Q: What does RPBE on rescaled rev-vdW-DF2 geometries give for Sn substituting for one Ir atom at a depth of 4.4 Å in Ir(111) (remark: the same calculation in rev-vdW-DF2 missed its lab check on pure metals)?
A: The substitution energy (Sn taken from solid α-Sn, Ir returned to solid Ir) is 0.83 eV.

Q: What does B3LYP-D4/C-PCM give for H3PO4-mediated Ge–O bond scission in the SiGe model cluster GeH2(SiH3)-OH in water (plus 3 explicit H2O, etchant conc. 1 M, proceeding associatively) (remark: this method missed its lab check)?
A: The Gibbs energy rise at 25 °C (between the two points that set ωB97M-V's barrier) is 46.2 kJ/mol.

Q: What does transition-state theory on r2SCAN+rVV10 give for the reaction Mo(cht)(CO)3 → Mo(cht)(CO)2* + CO* (Mo(cht)(CO)3 = tricarbonyl(cycloheptatriene)molybdenum) at a full inhibitor layer of aniline (bound by aniline → C6H6N* + ½ H2; 2.6 per nm²), less one molecule per cell, on bare Mo(110) (1.54 nm² cell, gas at 10 Pa) (remark: not checked against measurements; a spectator ligand has slipped on or left its metal; an unconfirmed saddle; the product can fall back, so it assumes a further step that takes 1 s; with estimated vibrations)?
A: The log10 of the net rate per site in s⁻¹, ignoring competing reactions (150 °C) is -12.2, the log10 of the net rate per site in s⁻¹, ignoring competing reactions (250 °C) is -9.8 and the log10 of the net rate per site in s⁻¹, ignoring competing reactions (350 °C) is -8.1.

Task: estimate the PBE0-D3(BJ)//ωB97X-D3(BJ) result for the gas-phase dissociative ionization e⁻ + CH3CHF → CH3CH + F⁺ + 2 e⁻ (parent molecule: 1-fluoroethyl radical) (remark: not checked against measurements; a ground state's spin is unsure).
Answer: thermochemical threshold energy at 0 K 22.59 eV

Task: estimate the r2SCAN+rVV10 result for the band of the twist of NH2 bonded to two Si (mixed with the Mo-N stretch of N bonded to Mo and Si; one mode per cell) at the reacting site before the step N-MoCl4* + NH3 → N-MoCl3(NH2)* + HCl (earlier: MoCl5 binds at N-H and loses Cl as HCl; one surface proton had also moved) on NH2/NH-terminated β-Si3N4(0001) (6.0 NH2 nm⁻², 6.0 NH nm⁻²) (cell area 1.5 nm²) (remark: not checked against measurements).
Answer: infrared intensity (per cell, field normal to the surface) 59 km/mol

Task: estimate the HSE06-D3//r2SCAN+rVV10 result for H2 adsorbed on amorphous Al2O3 with 7.2 F per nm² (coverage 0.90 per nm², intact) (remark: not checked against measurements; one small patch, and a learned potential made the glass; the surface is metastable, as it has a lower form).
Answer: adsorption energy (negative if bound) -0.19 eV

Q: What does r2SCAN+rVV10 give for one CO molecule in amorphous SiC:H dielectric whose H atomic fraction is 42% (represented by Si40C44H60) (one cell, at the bottleneck, ring composition Si9C9, d(center–nearest atom, pristine glass) = 1.53 Å, contact d_min = 1.86 Å (C···H)) (remark: the glass is a bond-switching model; for the intact gas, which may also react with the glass; a lower path may be missing)?
A: The length of the hop over the barrier is 7.6 Å, the largest net move of an atom of the glass in the hop over the barrier is 0.2 Å, the barrier of that single hop from its shallower side (at coarser settings) is 1.69 eV and the barrier of that single hop from its deeper side (at coarser settings) is 1.89 eV.

Q: What does LAK on r2SCAN geometries give for an O atom (bonded to 1 In, 1 Ga and 1 Zn at 1.82 to 2.25 Å) in amorphous InGaZnO4 (defect-free, quenched sample 5) (remark: such values missed their lab check; a learned potential made the glass)?
A: The quadrupole coupling C_Q of ¹⁷O is 3.84 MHz.